Calculated properties

La3Ta2N6 (I4/mmm), (101) slab, 4.0 Å thin film | HSE06 (remark: doubtful: it includes the strain energy of another functional's geometry) | surface formation energy 1.25 J/m2
MgRhSi2 (Cmcm), (010) slab, 13.4 Å thin film | r²SCAN+D3(BJ)-ATM | surface formation energy 1.43 J/m2
RhPt3 (Pm-3m), (111) surface, 4.5 Å film | HSE06 (remark: doubtful: it includes the strain energy of another functional's geometry) | surface formation energy 1.82 J/m2
MgZnSi2O6 (C2/c), (001) slab, 9.9 Å thin film | r²SCAN+D3(BJ) | surface formation energy 1.54 J/m2
Ti2Pt (I4/mmm), (100) slab, 6.3 Å thin film | MS-PBEl (remark: doubtful: it includes the strain energy of another functional's geometry) | surface formation energy 2.27 J/m2
ruthenium (Ru) (R-3m), (11-20) slab, 4.0 Å thin film | GGA-PBEsol | surface formation energy 3.53 J/m2
TiCo6Sn6 (P6/mmm), (10-11) slab, 4.0 Å thin film | r²SCAN (remark: doubtful) | surface formation energy 0.95 J/m2
Fr3IrF6 (Fm-3m), (110) slab, 10.2 Å thin film | r²SCAN+D3(BJ) | surface formation energy 0.35 J/m2